{"compound": "orthorhombic perovskite ZrCaO₃", "measured": "formation enthalpy = -1766.9 kJ/mol (298 K)", "method": "r2SCAN", "formation energy [eV/atom]": -3.60}
{"compound": "Ti₃SiN₂", "space_group": "P6₃/mmc, #194", "method": "r²SCAN+DMFT at 600 K with no U on the anions", "weight of the conductivity under 0.5 eV by DMFT, as a share of the bands' [%]": 107, "daylight transmittance of a metal's 10 nm film by DMFT [%]": 26, "solar absorptance of a flat surface by DMFT [%]": 36.4, "absorption coefficient at 5000 nm by DMFT [per μm]": 26.7, "reflectance at 5000 nm by DMFT [%]": 85, "paramagnet's gap in DMFT's optics [eV]": 0.0}
{"compound": "VNb₂TaTe₈", "space_group": "R3m, #160", "method": "r²SCAN, from the optical spectrum", "plasma energy of the free electrons [eV]": 1.22}
{"compound": "CrTiC₂", "space_group": "P6₃/mmc, #194", "method": "r2SCAN", "magnetic moment [μB/atom]": 0.00}
{"compound": "VDyO₄ (1 0 0) surface", "space_group": "I4₁/amd, #141", "method": "r²SCAN+rVV10", "remark": "4f levels left out", "ionization potential [eV]": 7.60}
{"compound": "TaAgCs₂S₄", "space_group": "Fddd, #70", "method": "r²SCAN+rVV10", "magnetic moment [μB/atom]": 0.00}
{"compound": "Ga₅Co₃Ho₂", "space_group": "Ibam, #72", "method": "r2SCAN", "formation energy [eV/atom]": -0.47}
{"compound": "ReTi₂", "space_group": "P-3m1, #164", "method": "r²SCAN, for the best-conducting or the mean polarisation", "remark": "above a zero of ε1 at 1.85 eV that is too damped to count", "energy of the lowest plasmon for the best-conducting or the mean polarisation [eV]": 13.65}
{"compound": "Hg₃MgTe₄", "space_group": "P-43m, #215", "method": "phonons at Γ and the response to a field (r²SCAN+rVV10)", "static permittivity, as AMSET was given it": 18.0, "polar phonon's effective energy [meV]": 11}
{"compound": "Ni₂Sr₃O₆", "space_group": "I4/mmm, #139", "method": "r2SCAN", "magnetic moment [μB/atom]": 0.00}
{"compound": "Y₂CaS₄", "space_group": "Pnma, #62", "method": "G0W0 from r²SCAN (with r²SCAN's spin-orbit coupling added)", "calculated least direct gap by G0W0 with spin-orbit coupling [eV]": 3.07, "calculated excess of the least direct gap over the band gap by G0W0 with spin-orbit coupling [eV]": 0.00}
{"compound": "Ca3GeN", "space_group": "Pm-3m", "method": "r2SCAN", "magnetic moment [μB/atom]": 0.11}
{"compound": "Ti₁₂Zr₆O", "space_group": "R-3m, #166", "method": "r2SCAN", "bulk modulus [GPa]": 111}
{"compound": "GaCdSbS", "space_group": "R3m, #160", "method": "AMSET without the carriers' screening of phonons (r²SCAN's bands fitted to HSE06's, with spin-orbit coupling)", "mobility of holes at 300 K by AMSET [cm²/(V s)]": 472, "peak power factor with holes at 300 K by AMSET [μW/(cm K²)]": 7.1, "Seebeck coefficient with 10¹⁹ holes per cm³ at 300 K by AMSET [μV/K]": 153, "peak figure of merit with holes at 300 K for an assumed lattice": 0.19, "mobility of holes at 300 K by AMSET along the second-best axis [cm²/(V s)]": 690, "rate at which polar phonons scatter holes in the pure crystal at 300 K [per ps]": 19.0}
{"compound": "GaZnPS", "space_group": "Pmn2₁, #31", "system": "temperature: 300", "method": "Boltzmann equation in r²SCAN", "mean lattice thermal conductivity in r2SCAN at 300 K [W/(m K)]": 31.4, "lattice thermal conductivity in its worst direction at 300 K by the Boltzmann equation in r2SCAN [W/(m K)]": 29.57, "ratio of the best direction's lattice thermal conductivity to the worst's at 300 K by the Boltzmann equation in r2SCAN": 1.12, "mean width of the phonons, as a share of their frequency, at 300 K by the Boltzmann equation in r2SCAN [%]": 1.26, "share of the lattice thermal conductivity that is tunnelling between modes at 300 K by the Boltzmann equation in r2SCAN [%]": 0.34}
{"compound": "TaFeSe₃", "space_group": "P2₁/m, #11", "method": "r²SCAN+rVV10", "calculated band gap [eV]": 0.00}
{"compound": "VMnLiF₆", "space_group": "P4₂nm, #102", "measured": "VMnLiF6 (trigonal, LiMnGaF6 type, P321): density = 3.705 g/cm³ (X-ray density)", "method": "HSE06", "calculated least direct gap [eV]": 3.69, "density [g/cm³]": 3.56, "energy above competing phases [meV/atom]": -5}
{"compound": "BiMnAlO5", "space_group": "Pbam", "method": "r²SCAN+U", "remark": "without scattering by spins", "lattice thermal conductivity along a at 300 K by the Boltzmann equation in r2SCAN+U [W/(m K)]": 4.95, "lattice thermal conductivity along b at 300 K by the Boltzmann equation in r2SCAN+U [W/(m K)]": 4.80, "lattice thermal conductivity along c at 300 K by the Boltzmann equation in r2SCAN+U [W/(m K)]": 4.68, "lattice thermal conductivity in its best direction at 300 K by the Boltzmann equation in r2SCAN+U [W/(m K)]": 4.95, "mean lattice thermal conductivity with one isotope of each element at 300 K by the Boltzmann equation in r2SCAN+U [W/(m K)]": 4.83}
{"compound": "Al₂Y₅O₂", "space_group": "Imma, #74", "method": "isotropic Eliashberg theory in r²SCAN", "superconducting temperature by isotropic Eliashberg theory in r2SCAN, with any correction for spin-orbit coupling [K]": 0.5}
{"compound": "Ba12Pd5Cu", "space_group": "C2/m", "method": "r²SCAN+rVV10", "shear modulus [GPa]": 6, "Young's modulus [GPa]": 15}
{"compound": "Ca5In2As6", "space_group": "Pbam", "method": "HSE06", "calculated least direct gap [eV]": 0.93}
{"compound": "ZnMg₅N₄", "space_group": "Pmmn, #59", "method": "r²SCAN+rVV10", "formation energy [eV/atom]": -0.74}
{"compound": "half-Heusler BiPtY", "method": "PBEsol", "density [g/cm³]": 11.13, "energy above competing phases [meV/atom]": -149, "states at Fermi level [per eV per atom]": 0.02}
{"compound": "V3C", "space_group": "C2221", "method": "r²SCAN, from the Fermi surface", "mean plasma frequency [eV]": 2.77}
{"compound": "SnGa₄Sb₂Te", "space_group": "I-42m, #121", "system": "temperature: 900, carriers: electrons, doping: 19", "method": "strained cells' stresses (r²SCAN+rVV10)", "longitudinal modulus, as AMSET was given it [GPa]": 92}
{"compound": "CaGeTe₂", "space_group": "R-3m, #166", "method": "HSE06", "calculated least direct gap [eV]": 2.09, "calculated band gap with spin-orbit coupling [eV]": 1.89, "density [g/cm³]": 5.13, "energy above competing phases [meV/atom]": 97}
{"compound": "AlCd₂AgSe₄", "space_group": "I-42m, #121", "method": "an optimally tuned hybrid with spin-orbit coupling", "calculated band gap [eV]": 2.30}
{"compound": "BeZn₄S₅", "space_group": "I-4, #82", "system": "temperature: 300", "method": "r2SCAN", "lattice thermal conductivity in its best direction at 300 K by the Boltzmann equation in r2SCAN [W/(m K)]": 18.32, "mean lattice thermal conductivity with one isotope of each element at 300 K by the Boltzmann equation in r2SCAN [W/(m K)]": 18.90, "share of the heat-carrying phonons' scattering that is by four-phonon collisions at 300 K by the Boltzmann equation in r2SCAN [%]": 8.6, "free path beyond which half of the heat is carried at 300 K by the Boltzmann equation in r2SCAN [nm]": 332.3, "lattice thermal conductivity along a at 300 K by the Boltzmann equation in r2SCAN [W/(m K)]": 18.32, "lattice thermal conductivity along b at 300 K by the Boltzmann equation in r2SCAN [W/(m K)]": 18.32}
{"compound": "Ga₂Ca₂SrSi₂", "space_group": "Immm, #71", "method": "r2SCAN", "density [g/cm³]": 3.51, "energy above competing phases [meV/atom]": -3, "cohesive energy [eV/atom]": 3.61, "states at Fermi level [per eV per atom]": 0.23}
{"compound": "AgMg2InTe4", "space_group": "I-42m", "method": "r2SCAN", "lattice thermal conductivity along a at 300 K by the Boltzmann equation in r2SCAN [W/(m K)]": 2.89, "lattice thermal conductivity along b at 300 K by the Boltzmann equation in r2SCAN [W/(m K)]": 2.89, "lattice thermal conductivity along c at 300 K by the Boltzmann equation in r2SCAN [W/(m K)]": 2.75, "free path beyond which half of the heat is carried at 300 K by the Boltzmann equation in r2SCAN [nm]": 101.8, "mean lattice thermal conductivity with one isotope of each element at 300 K by the Boltzmann equation in r2SCAN [W/(m K)]": 2.88, "share of the heat-carrying phonons' scattering that is by four-phonon collisions at 300 K by the Boltzmann equation in r2SCAN [%]": 27.0}
{"compound": "Y5Bi4Se", "space_group": "I4/m", "method": "r²SCAN+rVV10", "calculated band gap [eV]": 0.00}
{"compound": "Zn₄OSe₃", "space_group": "P-43m, #215", "method": "HSE06", "magnetic moment [μB/atom]": 0.00}